Computed values

The etch step (*NH)2(*O)SiF + HF(g) → (*NH)(*O)SiF2···*NH2 (HF adding across the Si-N back bond; NH in place of two of the site's O neighbours) on α-cristobalite SiO2(101) with 4.9 single silanols per nm² (1.63 nm² cell) was studied in HSE06-D3(BJ)//r2SCAN+rVV10 (remark: r2SCAN+rVV10 missed its lab check on barriers; a lower path may exist), where its activation energy from the adsorbed state equals 0.96 eV, its transition state energy with respect to the separated reactants equals 0.43 eV and its activation energy of the reverse reaction equals 0.72 eV.